Calculated properties

Within PET-OMat-S (machine-learned potential), ordered Sc0.75In0.25N (space group Pmmn, No. 59) is found to have a cell volume per atom of 11.9 A^3/atom.
Within hybrid DFT (HSE06), the Pd1 Ta3(100) surface (space group Cmmm, No. 65) (6.9 Å film) (remark: doubtful: it includes the strain energy of another functional's geometry) is found to have a surface energy σ of 2.75 J/m2.
The (11-20) surface of TaNb2WC4 (space group R3m) (6.3 Å film) was studied in DFT (r2SCAN), where its average nearest-neighbor distance equals 2.086 angstrom, its distance between the top and bottom atomic planes of the slab equals 4.855 angstrom and its closest atom–atom distance equals 2.007 angstrom.
Within hybrid DFT (HSE06), the Cd1 P1 Sb1(100) surface (space group C2, No. 5) (4.4 Å film) is found to have an average nearest-neighbor distance of 2.479 angstrom, a distance between the top and bottom atomic planes of the slab of 3.489 angstrom and a closest atom–atom distance of 2.203 angstrom.
Within DFT (r2SCAN), the Al1 Mo3 V3(001) surface (space group P-1, No. 2) (11.4 Å film) is found to have a surface energy σ of 2.60 J/m2.
A selenium-for-phosphorus substitution (site 2 of 5) in As1 Ga2 In4 P5 (space group Cm, No. 8) (1 in 15) was studied in DFT (PBEsol) (remark: doubtful), where its substitution energy E_sub equals 0.29 eV.
Within MACE-MPA-0 (machine-learned potential), a neutral nickel-on-silicon antisite in Ni3 Si2 Sr1 (space group P63/mmc, No. 194) (36-atom cell, from the pure elements) is found to have a defect formation energy of 2.00 eV.
the Co2 Pt1(100) surface (space group C2/m, No. 12) (3.9 Å film) was studied in DFT (PBEsol), where its average nearest-neighbor distance equals 2.442 angstrom, its distance between the top and bottom atomic planes of the slab equals 2.544 angstrom and its closest atom–atom distance equals 2.408 angstrom.
A phosphorus-for-germanium substitution (site 2 of 9) in Ge9 Si5 (space group Cm, No. 8) (1 in 27) was studied in PET-MAD-S 1.6 (machine-learned potential), where its substitution energy E_sub equals 0.38 eV.
A neutral zirconium-site vacancy in C1 Ge1 Hf1 Zr1 (space group P-6m2, No. 187) (32-atom cell) was studied in DFT (PBEsol), where its near-Fermi-level density of states (DOS, window half-width ≈ 0.4 eV) equals 0.303 states/eV per atom.
Within HLE16, the Bi1 Cu1 Mn1 Se3(100) surface (space group P21/m, No. 11) (15.1 Å film) (remark: not the ground state) is found to have a maximum spin magnetic moment on a single atom of 4.556 μ_B.
Cu1 In1 Pd1 Ti1 (space group F-43m, No. 216) was studied in DFT (LDA) (remark: doubtful: it includes the strain energy of another functional's geometry), where its E_form equals -0.37 eV per atom.